Computed values

Compound, System, Theory, Remark, Zero-point correction to the transition-state energy (relative to the separated reactants) [eV]
"methylated amorphous SiO2 (a model of SiOCH), with 2.8 Si-CH3 and 1.4 OH per nm², carrying the product of O-H* + Ru(dmpd)2 → O-Ru(dmpd)* + Hdmpd", "reaction Ru(dmpd)* + H2 → RuH* + Hdmpd, 1.45 nm² surface unit cell", r2SCAN+rVV10, one patch of a glass that a learned potential made; the precursor's own reaction is doubtful; the slab may have a lower form, 0.13
"amorphous Al2O3 with 7.2 OH per nm², carrying the product of O-H* + Ru(acac)2(CO)2 → O-Ru(acac)(CO)2* + Hacac", "reaction Ru(acac)(CO)2* + H2 → RuH(CO)2* + Hacac, 2.22 nm² surface unit cell", r2SCAN+rVV10, one patch of a glass that a learned potential made; the slab has a lower form, 0.11